Simulation summary

compound & case & theory & remark & 0 K thermochemical threshold energy [eV] \\
\hline
gas-phase ion-pair formation e⁻ + Hacnac → CH3NHC(CH2)CHC(O)CH3⁺ (rearranged) + H⁻ + e⁻ & parent molecule: 4-methylamino-3-penten-2-one & B2GP-PLYP-D3(BJ)//ωB97X-D3(BJ) & not checked against measurements & 10.28 \\